[PBE] FeNiP (space group P-62m), As substituting for P (next to 3 Fe and 6 Ni), 16.7% As: density of states within about 0.4 eV of the Fermi level = 0.638 states/eV per atom, spin polarisation near the Fermi level = -48.60 %, net spin moment of the cell = 7.39 μB, largest spin moment on one atom = 1.366 μB
[PBEsol] MnP-type PtGe (space group Pnma), As substituting for Ge, 1 in 16: lattice constant a = 5.753 Å, lattice constant b = 3.714 Å, lattice constant c = 6.082 Å, mean distance from the doped site to its 6 nearest neighbours = 2.607 Å, change in volume per atom = 0.368 %
[r2SCAN] WMoGeSi3 (space group P4mm), Pb substituting for Mo, 1 in 4: lattice constant a = 3.322 Å, lattice constant c = 7.973 Å, mean distance from the doped site to its 10 nearest neighbours = 2.829 Å, change in volume per atom = 6.158 %
[PBE] HfTiNb4Mn2P4 (space group Pm): density of states within about 0.4 eV of the Fermi level = 0.547 states/eV per atom, spin polarisation near the Fermi level = 2.61 %, largest spin moment on one atom = 2.291 μB